Task: estimate the r2SCAN result for rhombohedral potassium lanthanum oxide KLaO₂ (R-3m).
Answer: energy above hull (E_hull) 0.0 meV atom⁻¹, cohesive energy of the solid 5.48 eV per atom and ρ 4.69 g/cm^3
As measured, it has a density of 4.72 g/cm³ (α-NaFeO2 type, X-ray density).

Q: What does r2SCAN give for monoclinic Sr₂PtO₈H₈ (P2₁/c)?
A: The frequency ω of the strongest infrared-active mode is 3001 cm-1, the maximum IR mode intensity is 2727 km/mol, the total infrared intensity is 13392 km/mol and the highest polar LO phonon frequency is 3762 cm-1.